We ran derived from HSE06, and from the study of a defect (r2SCAN, against HSE06's band edges) on the H interstitial (H_i) in tetragonal dysprosium niobate (remark: 4f levels left out) and found that its formation energy of H⁺ with the Fermi level at the H donor level is 2.21 eV.

When interstitial H in ZrO2 (Pca21) is calculated with derived from HSE06, and from the study of a defect (r2SCAN, against HSE06's band edges), the formation energy of H⁺ with the Fermi level at the H donor level is 1.99 eV.

We ran derived from HSE06, and from the study of a defect (r2SCAN, against HSE06's band edges) on the H interstitial (H_i) in B-type dysprosia (remark: 4f levels left out) and found that its formation energy of H⁺ with the Fermi level at the H donor level is 1.74 eV.

When the H interstitial (H_i) in In4Sn3O12 (P-1, #2) is calculated with derived from HSE06, and from a hydrogen-like model (on r2SCAN's band mass), and from the study of a defect (r2SCAN, against HSE06's band edges), the formation energy of H⁺ with the Fermi level at the H donor level is 0.77 eV.

We ran derived from HSE06, and from the study of a defect (r2SCAN, against HSE06's band edges) on the H interstitial (H_i) in RbZn4(BO3)3 (P2/c, #13) and found that its formation energy of H⁺ with the Fermi level at the H donor level is 1.78 eV.

We ran derived from HSE06, and from the study of a defect (r2SCAN, against HSE06's band edges) on the H interstitial (H_i) in BaZn2O3 (Immm, #71) and found that its formation energy of H⁺ with the Fermi level at the H donor level is 1.92 eV.

When the H interstitial (H_i) in c-indium(III) oxide is calculated with derived from HSE06, and from a hydrogen-like model (on r2SCAN's band mass), and from the study of a defect (r2SCAN, against HSE06's band edges), the formation energy of H⁺ with the Fermi level at the H donor level is 0.81 eV.

When the H interstitial (H_i) in Bi3InO6 (R-3, #148) is calculated with derived from HSE06, and from the study of a defect (r2SCAN, against HSE06's band edges), the formation energy of H⁺ with the Fermi level at the H donor level is 1.29 eV.